When CuAl₅Se₈ (P-42m) is calculated with r2SCAN + spin-orbit coupling, the spin-orbit-induced spin splitting in the valence band is 0.00 meV and the spin splitting of the conduction band is 0.00 meV.